* hydroxylated (-111) face of monoclinic-phase HfO2 with singly coordinated OH at 2.3 nm⁻² and bridging OH at 2.3 nm⁻², band of the rock of CH3 bonded to Si (mixed with the bend of OH bonded to two Hf; antisymmetric Si-C stretch of CH3 bonded to Si; the 2nd highest in wavenumber of 3 such; 2 modes per cell) at the reacting site after the step O-H* + SiMe3Cl → O-SiMe3* + HCl, 1.3 nm² cell: DFT (PBEsol) (remark: such values missed their lab check in r2SCAN+rVV10; the product may have lower forms) harmonic band position averaged over modes with intensities as weights 775 cm⁻¹
* one Zn adatom on Si(111):H (one H on each surface Si), unreacted with the surface: HSE06+D3(BJ)//r2SCAN+rVV10 (remark: the same calculation in r2SCAN+rVV10 missed its lab check) Eb = E_slab + E_atom − E_slab+atom 0.25 eV